Simulation summary

MACE-MPA-0 (machine-learned potential) gives the (1 0 0) surface plane of tetragonal In1 O4 P1 (I-4) (film thickness 7.8 Å) a specific surface energy of 0.37 J/m2.
PET-MAD-S 1.6 (machine-learned potential) predicts that the (1 0 0) surface plane of tetragonal Ag3 Sn1 (I4/mmm) (film thickness 4.2 Å) has a specific surface energy of 0.79 J/m2.
r2SCAN+rVV10 predicts that the (10-11) surface plane of rhombohedral Co6 V7 (R-3m) (film thickness 11.9 Å) has a specific surface energy of 3.61 J/m2.
r2SCAN+SOC predicts that the (11-20) surface plane of rhombohedral Au1 Pd2 Si4 (R-3m) (film thickness 9.7 Å) (remark: doubtful: it includes the strain energy of another functional's geometry) has a specific surface energy of 0.91 J/m2.
HSE gives the (11-20) surface plane of rhombohedral La2 Y3 (R-3m) (film thickness 5.4 Å) (remark: doubtful: it includes the strain energy of another functional's geometry) a specific surface energy of 0.98 J/m2.
PET-MAD-S 1.6 (machine-learned potential) predicts that the (10-10) surface plane of trigonal Ag5 Cu4 (P31m) (film thickness 12.4 Å) has a specific surface energy of 1.20 J/m2.
LDA predicts that the (1 0 0) surface plane of monoclinic Ca3 Hf1 N6 Zr2 (C2/m) (film thickness 14.1 Å) (remark: doubtful: it includes the strain energy of another functional's geometry) has a specific surface energy of 1.22 J/m2.
r²SCAN predicts that the (001) surface of ZrTa2C3 (I4/mmm) (6.8 Å film) has a specific surface energy of 1.76 J/m2.
GGA-PBEsol predicts that the (11-20) surface plane of hexagonal As1 Au1 Sr1 (P63/mmc) (film thickness 4.5 Å) has a specific surface energy of 0.87 J/m2.
PET-MAD-S 1.6 (machine-learned potential) predicts that the (1 1 0) surface plane of cubic Ba1 F6 Si1 (Fm-3m) (film thickness 15.1 Å) has a specific surface energy of 0.53 J/m2.
MACE-MPA-0 (machine-learned potential) predicts that the (1 1 0) surface plane of tetragonal Mo1 O4 Zr1 (I41/amd) (film thickness 7.0 Å) has a specific surface energy of 1.00 J/m2.
r²SCAN gives the (11-20) surface plane of rhombohedral Ag3 Co3 Cu1 (R3m) (film thickness 6.7 Å) a specific surface energy of 1.29 J/m2.
LDA gives the (1 1 1) surface plane of L12 Ni3Ge (film thickness 10.2 Å) (remark: doubtful: it includes the strain energy of another functional's geometry) a specific surface energy of 2.14 J/m2.
N12 predicts that the (0 0 1) surface plane of alpha-PbCl2-type MnF2 (film thickness 10.3 Å) (remark: not the ground state; doubtful: it includes the strain energy of another functional's geometry) has a specific surface energy of 0.05 J/m2.
EAM (force field) gives the (11-20) surface plane of rhombohedral Ag1 Cu2 Pt1 (R-3m) (film thickness 6.8 Å) a specific surface energy of 1.84 J/m2.
PET-OMat-S (machine-learned potential) predicts that the (0 0 1) surface plane of tetragonal Ni2 Pt1 (I41/amd) (film thickness 16.5 Å) has a specific surface energy of 1.99 J/m2.
GGA-PBEsol predicts that the (11-20) surface plane of trigonal Li2 Nb2 S1 Se3 (P3m1) (film thickness 3.4 Å) has a specific surface energy of 1.14 J/m2.
vdW-DF3-opt2 predicts that the (10-10) surface plane of trigonal I3 K2 Rb1 (P-3m1) (film thickness 13.1 Å) (remark: doubtful: it includes the strain energy of another functional's geometry) has a specific surface energy of 0.34 J/m2.
SevenNet-l3i5 (machine-learned potential) gives the (1 0 0) surface plane of monoclinic Ag2 Ga2 S1 Se3 (C2) (film thickness 10.9 Å) a specific surface energy of 0.47 J/m2.
HSEsol predicts that the (1 0 0) surface plane of tetragonal Pd1 Si3 Sr1 (I4mm) (film thickness 8.5 Å) (remark: doubtful: it includes the strain energy of another functional's geometry) has a specific surface energy of 0.99 J/m2.
PET-MAD-S 1.6 (machine-learned potential) predicts that the (1 0 0) surface plane of monoclinic Cd3 Hg2 S3 Se2 (C2) (film thickness 14.1 Å) has a specific surface energy of 0.52 J/m2.
r2SCAN+SOC predicts that the (11-20) surface plane of rhombohedral La1 Rh1 Sr2 (R3m) (film thickness 4.1 Å) (remark: doubtful: the cells may differ in a second way, such as a distortion that only some of them made, so their differences needn't come from the stated change) has a specific surface energy of 0.42 J/m2.
rev-vdW-DF2 predicts that the (1 0 1) surface plane of tetragonal Rh3 Si1 (I4/mcm) (film thickness 6.5 Å) (remark: doubtful: it includes the strain energy of another functional's geometry) has a specific surface energy of 2.26 J/m2.
r2SCAN+SOC predicts that the (1 1 0) surface plane of cubic Ag1 Au1 Ga1 Sc1 (F-43m) (film thickness 6.9 Å) (remark: doubtful: it includes the strain energy of another functional's geometry) has a specific surface energy of 1.09 J/m2.
HSE gives the (1 0 0) surface plane of tetragonal Ge1 Mn1 Sc1 (P4/nmm) (film thickness 9.5 Å) (remark: doubtful: it includes the strain energy of another functional's geometry) a specific surface energy of 1.69 J/m2.
HSE gives the (1 0 0) surface plane of tetragonal Ag1 Au1 Sc1 (P4/nmm) (film thickness 5.3 Å) (remark: doubtful: it includes the strain energy of another functional's geometry) a specific surface energy of 1.60 J/m2.
EAM (force field) gives the (311) surface of Au3Cu (Pm-3m) (6.0 Å film) a specific surface energy of 1.55 J/m2.
HSE predicts that the (11-20) surface plane of rhombohedral Al4 As4 Se1 Zn1 (R3m) (film thickness 4.0 Å) has a specific surface energy of 0.58 J/m2.
r²SCAN gives the (1 0 0) surface plane of tetragonal Au1 Ga1 Mg6 (I4/mmm) (film thickness 7.4 Å) a specific surface energy of 0.68 J/m2.
LDA gives the (1 0 0) surface plane of orthorhombic As4 Ga3 In2 P1 (Imm2) (film thickness 8.2 Å) (remark: doubtful: it includes the strain energy of another functional's geometry) a specific surface energy of 0.74 J/m2.
HISS predicts that the (11-20) surface of Cu4Al3 (R3m) (5.4 Å film) (remark: doubtful: it includes the strain energy of another functional's geometry) has a specific surface energy of 1.24 J/m2.
EAM (force field) predicts that the (1 0 0) surface plane of tetragonal Co2 Ni1 W1 (I4/mmm) (film thickness 7.2 Å) has a specific surface energy of 2.14 J/m2.